Computed values

formula & space group & method & cell volume per atom [Å3/atom] \\
\hline
Al2Ga2SnO8 & C2/m & r²SCAN & 11.2 \\